Computed values

We ran PET-OMat-S (machine-learned potential) on TaPt2Al3 (P4/mmm, No. 123) (remark: without LO-TO splitting) and found that its highest phonon wavenumber at q = 0 (without LO–TO splitting) is 324 1/cm. When Hf2Zr2TiO10 (R3m, No. 160) is calculated with MACE-MPA-0 (machine-learned potential) (remark: without LO-TO splitting), the highest phonon wavenumber at q = 0 (without LO–TO splitting) is 656 1/cm. We ran MACE-MPA-0 (machine-learned potential) on Fe3GaCd2 (P4/mmm) (remark: without LO-TO splitting) and found that its highest phonon wavenumber at q = 0 (without LO–TO splitting) is 224 1/cm. When VWFe2Co8 (P-4m2, No. 115) is calculated with MACE-MPA-0 (machine-learned potential) (remark: without LO-TO splitting), the highest phonon wavenumber at q = 0 (without LO–TO splitting) is 402 1/cm. When Ir6CdAl5 (Cmmm, No. 65) is calculated with PET-MAD-S 1.6 (machine-learned potential) (remark: without LO-TO splitting), the highest phonon wavenumber at q = 0 (without LO–TO splitting) is 420 1/cm. When Ag4TiTe4 (I-42m, No. 121) is calculated with PET-OMat-S (machine-learned potential) (remark: without LO-TO splitting), the highest phonon wavenumber at q = 0 (without LO–TO splitting) is 234 1/cm. We ran MACE-MPA-0+D3(BJ) (machine-learned potential) on YInCu2Te4 (P2/m, No. 10) (remark: without LO-TO splitting) and found that its highest phonon wavenumber at q = 0 (without LO–TO splitting) is 168 1/cm. When Pb5MgSeTe5 (P3m1, No. 156) is calculated with PET-OMAD-S (machine-learned potential) (remark: without LO-TO splitting), the highest phonon wavenumber at q = 0 (without LO–TO splitting) is 200 1/cm. When Ba2SrMgS4 (P2/m, No. 10) is calculated with PET-MAD-S 1.6+D3(BJ) (machine-learned potential) (remark: without LO-TO splitting), the highest phonon wavenumber at q = 0 (without LO–TO splitting) is 280 1/cm. When NbPt (Pm-3m, No. 221) is calculated with DFT (PBEsol) (remark: without LO-TO splitting), the highest phonon wavenumber at q = 0 (without LO–TO splitting) is 34 1/cm. We ran DFT (PBEsol) on MgPd6Al (P4/mmm, No. 123) (remark: without LO-TO splitting) and found that its highest phonon wavenumber at q = 0 (without LO–TO splitting) is 267 1/cm. We ran MACE-MPA-0 (machine-learned potential) on Fe5Co4Ni (P4/m, No. 83) (remark: without LO-TO splitting) and found that its highest phonon wavenumber at q = 0 (without LO–TO splitting) is 254 1/cm. When AgPtCuAl5 (P4mm) is calculated with PET-OMat-S (machine-learned potential) (remark: without LO-TO splitting), the highest phonon wavenumber at q = 0 (without LO–TO splitting) is 300 1/cm. We ran SevenNet-l3i5 (machine-learned potential) on SrHfPb2O6 (P4mm) (remark: without LO-TO splitting) and found that its highest phonon wavenumber at q = 0 (without LO–TO splitting) is 674 1/cm. We ran MACE-MPA-0 (machine-learned potential) on Pt5Ni2Ge4 (P3m1, No. 156) (remark: without LO-TO splitting) and found that its highest phonon wavenumber at q = 0 (without LO–TO splitting) is 263 1/cm. When Mg3NiAu2 (P4/mmm) is calculated with DFT (PBEsol) (remark: without LO-TO splitting), the highest phonon wavenumber at q = 0 (without LO–TO splitting) is 307 1/cm.